{"compound": "ligand-exchange intermediate for WOF₄(g) + AlI₃(g) → WOF₃I(g) + AlFI₂(g)", "system": "singlet spin state, has both the bonds the reaction breaks and those it forms, lies off the path", "method": "ωB97X-D3(BJ)", "W-F bond length (bond that breaks during the reaction) [Å]": 2.04, "Mayer bond index of the W-F bond that the reaction cleaves": 0.48, "Al-I bond length (bond that breaks during the reaction) [Å]": 2.56, "Mayer bond index of the Al-I bond that the reaction cleaves": 0.81, "W–I separation for the bond created by the reaction [Å]": 2.98, "bond order (Mayer) of the W–I bond formed on going from reactants to products": 0.47}
{"compound": "ordered Hf₀.₅Zr₀.₅O₂", "space_group": "No. 7", "system": "Ta–La defect pair (Ta_{Hf}–La_{Zr}), polar orthorhombic phase, Hf and Zr in alternate (001) planes, charge -1, spin 1/2, about C1 symmetry, nucleus: O with 1 Hf at 2.07 Å, 2 Zr at 2.19 to 2.20 Å and 1 Ta at 2.30 Å, 2.3 Å from the atom with the most spin", "method": "DD-PBE0 on HSE06 geometries", "remark": "the sign means little, as η is near 1", "oxygen-17 quadrupole coupling constant (QCC) [MHz]": 0.97}
{"compound": "unsupported 8-cation-layer slab model of the (011̄2) surface of α-Al₂O₃ (corundum, R3̄c)", "system": "1 lanthanum in place of aluminum per 97 Å² cell, second cation layer, clean surfaces, 2×2, Miller indices from a 4.8×4.8×13.0 Å cell", "method": "LDA on r2SCAN+rVV10 geometries", "remark": "not checked against measurements", "solution energy (taking up hexagonal La2O3 and giving off corundum) [eV per La]": 2.706, "doping-induced shift of the dopant-side vacuum level relative to the far-side vacuum level [eV]": 0.15}
{"compound": "hexagonal lanthanum oxide", "space_group": "No. 164", "system": "Co incorporated on the La sublattice, net spin moment: 3 μB for charge -1, 2 μB for charge -2, metastable defect configuration for charge -1", "method": "HISS + one-dimensional multiphonon theory with HSE06 coupling", "remark": "it has rearranged away from the named sites; the carrier changes its orbital on the way; from an extrapolated curve; such values missed their lab check badly, and real capture can be far faster", "direct multiphonon electron capture cross-section at 300 K, charge state -1 [cm²]": 1.1e-16}
{"compound": "a-In-Ga-O (cation ratio In:Ga = 1:2)", "system": "O atom (bonded to 4 Ga; 2.85 Å from the defect) at an O vacancy holding one H (charge -1; as H on metal; the missing O was bonded to 1 In and 2 Ga; nearest metals Ga at 1.6 Å, In at 1.7 Å, Ga at 2.1 Å, Ga at 3.2 Å and Ga at 3.8 Å)", "method": "HSE06 on r2SCAN geometries", "remark": "such values missed their lab check; a learned potential made the glass; metals trap two of the electrons, and in HSE06 such forms are almost never as stable as charge +1", "C_Q (e²qQ/h) of ¹⁷O [MHz]": -2.74}
{"compound": "polar o-ZrO₂ with 12.5% of the cations replaced by Al and 3.12% of the O sites left vacant as compensation", "system": "(001) film, εxx = εyy = +2%, single SQS cell (Zr₂₈Al₄O₆₂)", "method": "r2SCAN+rVV10", "remark": "the polar phase is strongly distorted; a more distorted form of the stress-free polar phase is lower", "average volume per cation [Å^3]": 34.47, "mean polar displacement of the anions from their fluorite sites [Å]": 0.161, "mean of the two in-plane normal stresses (positive in tension) [GPa]": 6.6}
{"compound": "O vacancy in the vicinity of the a-SiO₂/a-La₂O₃ interface", "system": "5.9 Å into the amorphous SiO2 from interface 1, total charge 0, reaction: Si-Si + H2 → Si-H + H-Si", "method": "HSE06", "remark": "one path at one site in one model; not checked against measurements", "energy of the reaction-path starting point relative to the neutral site and H₂ at infinite separation [eV]": 0.00, "transition-state energy, ETS, with the bare neutral site and H₂ in the gas phase as the energy zero [eV]": 1.99, "energy of the reaction-path end point relative to the neutral site and H₂ at infinite separation [eV]": -0.60}
{"compound": "gaseous CF3COMe", "system": "name: 1,1,1-trifluoroacetone", "method": "binary-encounter-Bethe (BEB) theory on G0W0 levels//ωB97X-D3(BJ)", "remark": "not checked against measurements", "total electron ionization cross section at 12 eV [Å²]": 0.0527, "total electron ionization cross section at 15 eV [Å²]": 0.296, "total electron ionization cross section at 20 eV [Å²]": 1.74, "total electron ionization cross section at 30 eV [Å²]": 5.04, "total electron ionization cross section at 50 eV [Å²]": 8.66, "total electron ionization cross section at 70 eV [Å²]": 10.1}
{"compound": "C(CHCH₃)CH(O)CHCHCH ring adsorbed on Rh(100)", "method": "rev-vdW-DF2", "shortest interfacial C–Rh bond, adsorbate C to surface Rh [Å]": 2.12, "shortest interfacial O–Rh bond, adsorbate O to surface Rh [Å]": 1.96, "longest intra-adsorbate C-C bond length [Å]": 1.55, "intra-adsorbate C–O bond length [Å]": 1.39}
{"compound": "alpha-cristobalite SiO₂ (101) surface, single silanol coverage 4.9 /nm²", "system": "reaction O-AlMeCl* + OH → O-AlCl(OH)* + Me (ligand's substitution by a radical; following O-H* + AlMe2Cl → O-AlMeCl* + CH4; the grafted Al is bonded to one O and one OH of the surface), slab model with a 1.63 nm² lateral cell", "method": "ωB97M-V//r2SCAN+rVV10 with a CCSD(T) cluster correction", "remark": "not checked against measurements", "E(separated products) − E(separated reactants) [eV]": -1.97, "reaction energy excluding product desorption (separated reactants to adsorbed products) [eV]": -2.08, "E_des (product) [eV]": 0.12}
{"compound": "anatase TiO₂ co-doped with 1 In and 1 P on Ti sites per 16 formula units", "system": "lowest-energy configuration found, zero stress, space group Pm", "method": "r2SCAN+rVV10", "remark": "not checked against measurements", "normalized projection of the VBM onto O atoms": 0.96, "fraction of Ti character at the bottom of the conduction band": 0.97}
{"compound": "B_i in amorphous Ru₄₆W₂₈N₂₆", "system": "largest interstitial voids as initial sites, relaxed, arithmetic mean over sites", "method": "r²SCAN", "remark": "not checked against measurements; a learned potential made the glass", "incorporation energy with respect to bulk B [eV]": -0.71}
{"compound": "θ-CuAl₂ symmetric tilt grain boundary (112)[11̄0] with substitutional Ru on Al sites", "system": "1.21 solute atoms/nm²", "method": "LAK + Landauer transport", "remark": "the same calculation in r2SCAN missed its lab check on pure metals' clean boundaries; may include another fault beside the boundary; a lower structure may exist; a lower, rearranged form isn't counted; may not be converged", "added area-specific resistance vs. the undoped boundary [fΩ m²]": 0.205, "specific resistance (resistance × area) [fΩ m²]": 0.818, "electron reflection coefficient R (mean) [%]": 44.3, "conductance per area from the Landauer formula [×10¹⁵ S/m²]": 0.5422}
{"compound": "near-interface Si vacancy in SiO₂/Si₀.₇₅Ge₀.₂₅(110) with the Si₀.₇₅Ge₀.₂₅ strained to match Si", "system": "at a depth of 6.5 Å in the Si₀.₇₅Ge₀.₂₅ from interface 2, with 2 Ge + 2 Si as nearest neighbors", "method": "HSE06", "remark": "one site in one model; one charge is only metastable; a nearby site is lower; a lower state of another sort isn't counted; this method missed its lab check", "energy of the -1/-2 transition level relative to the valence-band edge of Si₀.₇₅Ge₀.₂₅ [eV]": 0.93, "(-1/-2) charge transition level below the CBM of Si₀.₇₅Ge₀.₂₅ [eV]": -0.04, "thermodynamic charge-state transition energy (-1/-2) measured from the valence band top of amorphous SiO₂ [eV]": 4.79, "conduction band minimum of amorphous SiO₂ minus the (-1/-2) charge transition level [eV]": 2.69}
{"compound": "polar orthorhombic (Pca21) ZrO2 with Er on 6.25% of the cation sites and compensating vacancies on 1.56% of the O sites", "system": "clamped to the polar phase's (111) plane at +2% biaxial strain, in its own lowest orientation, one quasi-random Zr30Er2O63 cell", "method": "HSE06 on r2SCAN+rVV10 geometries", "remark": "not checked against measurements; 4f levels left out", "calculated E_gap (counting any defect levels) [eV]": 4.91}
{"compound": "trigonal tellurium", "system": "F interstitial", "method": "HSE06", "remark": "an unsure finite-size correction; a lower state may be missing; spin-orbit coupling matters here, and is left out; this method missed its lab check", "Ec − ε(+1/-1) [eV]": 0.23}
{"compound": "a-In-Zn-O (cation ratio In:Zn = 5:1)", "system": "Zn atom (bonded to 5 O; 3.37 Å from the defect) at an O vacancy holding one H (charge -1; as H on metal; the missing O was bonded to 4 In; nearest metals In at 1.7 Å, In at 2.4 Å, In at 2.4 Å, In at 2.8 Å and Zn at 3.4 Å)", "method": "LAK on r2SCAN geometries", "remark": "such values missed their lab check; a learned potential made the glass; metals trap two of the electrons, and in HSE06 such forms are almost never as stable as charge +1", "⁶⁷Zn quadrupole coupling C_Q (eQV_zz/h) [MHz]": -29.1}
{"compound": "BN", "space_group": "F-43m", "system": "N on B's site, net spin 1 μB at charge -1 and 0 μB at charge -2, in a metastable form at charge -2", "method": "DD-r2SCAN", "remark": "such values missed their lab check", "photoluminescence linewidth at 0 K for recombination of a valence-band hole with the defect in charge state -2 [eV]": 0.60}
{"compound": "a-Ga-Zn-O (cation ratio Ga:Zn = 2:1)", "system": "Zn atom (with a share of the trapped electrons; neighbours O at 1.99, 2.10 and 2.35 Å; nearest metal Ga at 2.37 Å; 3.24 Å from the defect) at an O vacancy holding one H (charge -1; as H on metal; the missing O was bonded to 2 Ga and 2 Zn; nearest metals Ga at 1.6 Å, Ga at 2.1 Å, Zn at 2.4 Å, Zn at 3.3 Å and Zn at 3.4 Å)", "method": "HSE06 on r2SCAN geometries", "remark": "such values missed their lab check; a learned potential made the glass; metals trap two of the electrons; includes a lasting rearrangement of the glass", "⁶⁷Zn quadrupole coupling C_Q (eQV_zz/h) [MHz]": -32.4, "quadrupolar asymmetry parameter ηQ": 0.75}
{"compound": "aqueous conversion of [Cu(C3H5O3)(H2O)2] (distorted T-shaped, singlet, ligand bound by 1 carboxyl O, protonated at alcohol O) to [Cu(C3H5O3)(H2O)] (T-shaped, singlet, ligand bound by 1 alcohol OH and 1 carboxyl O, protonated at coordinated alcohol O)", "system": "balanced by liquid water; ligand, in any protonation state: L-lactate", "method": "PBE0-D3(BJ)/SMD//B3LYP-D4 with no outer waters", "remark": "not checked against measurements", "ΔG° at 25 °C [kJ mol⁻¹]": 1.1}
{"compound": "Si-on-Ga substitution near the Si₃N₄/polar Al₀.₂₅Ga₀.₇₅N interfaces", "system": "Al₀.₂₅Ga₀.₇₅N side of interface 2, the N-face (0001̄) of Al₀.₂₅Ga₀.₇₅N facing Si₃N₄, 1.5 Å in, 4 N neighbours", "method": "r²SCAN", "remark": "one site in one model; shallow levels aren't counted", "stable charge state q for EF anywhere in the Al₀.₂₅Ga₀.₇₅N band gap [e]": 1}
{"compound": "gaseous WCp2H", "system": "name: bis(cyclopentadienyl)hydridotungsten", "method": "binary-encounter-Bethe (BEB) theory on G0W0 levels//ωB97X-D3(BJ)", "remark": "not checked against measurements", "electron-impact ionisation rate coefficient for Maxwellian electrons at kT = 2 eV [m³/s]": 3.3e-15, "electron-impact ionisation rate coefficient for Maxwellian electrons at kT = 3 eV [m³/s]": 1.6e-14, "electron-impact ionisation rate coefficient for Maxwellian electrons at kT = 5 eV [m³/s]": 6.9e-14, "electron-impact ionisation rate coefficient for Maxwellian electrons at kT = 10 eV [m³/s]": 2.8e-13}
{"compound": "slab model of the monoclinic ZrO₂ (001) surface (P21/c, free-standing, 6 cation layers)", "system": "2 × 1 lateral supercell, no passivation, Nb_Zr ×1 and N_O ×1 per 54 Å² cell, dopants in the second cation plane", "method": "one-shot HSE06 on r2SCAN+rVV10 orbitals and geometries", "remark": "the same calculation in r2SCAN+rVV10 missed its lab check", "Nb segregation energy relative to the central layer of the film, negative for favorable segregation [eV per Nb]": -0.240}
{"compound": "adsorbed atomic Cl on Si-terminated, (112)-oriented tetragonal WSi₂ predosed with F to a coverage of 9.6 × 10¹⁴ atoms/cm²", "system": "slab area 1.24 × 10⁻¹⁴ cm² per cell", "method": "rev-vdW-DF2", "remark": "the surface itself rearranges; the layer rearranges into a higher form than its reference, and a lower one may exist; may include a further rebuilding of the surface", "shortest interfacial Cl–Si bond, adsorbate Cl to surface Si [Å]": 2.32, "shortest interfacial Cl–W bond, adsorbate Cl to surface W [Å]": 2.58}